Computed values

- MoN (Pnma), P trapped at a vacancy of N: r2SCAN+rVV10 on rescaled r2SCAN geometries (remark: not checked against measurements; the small cell strains the interstitial, raising its energy) log10 of the vacancy-to-host-atom ratio at which half of the phosphorus is trapped at 100 °C -60.7, log10 of the vacancy-to-host-atom ratio at which half of the phosphorus is trapped at 400 °C -33.5, log10 of the vacancy-to-host-atom ratio at which half of the phosphorus is trapped at 800 °C -20.9
- cubic Al$_{2}$Pt (Fm$\bar{3}$m, No. 225), V_Al–P complex: PBEsol on rescaled r2SCAN geometries (remark: not checked against measurements; the lowest interstitial has a host atom off its site, which may take a high barrier to reach; in the undisturbed crystal it would dissolve less, bind to vacancies much more strongly and perhaps move faster) log10 of the vacancy-to-host-atom ratio at which half of the phosphorus is trapped at 100 °C -21.3, log10 of the vacancy-to-host-atom ratio at which half of the phosphorus is trapped at 400 °C -11.7, log10 of the vacancy-to-host-atom ratio at which half of the phosphorus is trapped at 800 °C -7.2
- cubic AlRh (Pm$\bar{3}$m, No. 221), V_Rh–P complex: r2SCAN+rVV10 on rescaled r2SCAN geometries (remark: not checked against measurements; the small cell strains the interstitial, raising its energy) log10 of the vacancy-to-host-atom ratio at which half of the phosphorus is trapped at 100 °C -57.0, log10 of the vacancy-to-host-atom ratio at which half of the phosphorus is trapped at 400 °C -31.7, log10 of the vacancy-to-host-atom ratio at which half of the phosphorus is trapped at 800 °C -20.0
- OsAl (Pm-3m), P trapped at a vacancy of Os: r2SCAN+rVV10 on rescaled r2SCAN geometries (remark: not checked against measurements) log10 of the vacancy-to-host-atom ratio at which half of the phosphorus is trapped at 100 °C -69.4, log10 of the vacancy-to-host-atom ratio at which half of the phosphorus is trapped at 400 °C -39.1, log10 of the vacancy-to-host-atom ratio at which half of the phosphorus is trapped at 800 °C -25.1
- orthorhombic Si$_{2}$Zr (Cmcm, No. 63), V_Zr–P complex: PBEsol on rescaled r2SCAN geometries (remark: not checked against measurements) log10 of the vacancy-to-host-atom ratio at which half of the phosphorus is trapped at 100 °C -35.1, log10 of the vacancy-to-host-atom ratio at which half of the phosphorus is trapped at 400 °C -19.5, log10 of the vacancy-to-host-atom ratio at which half of the phosphorus is trapped at 800 °C -12.3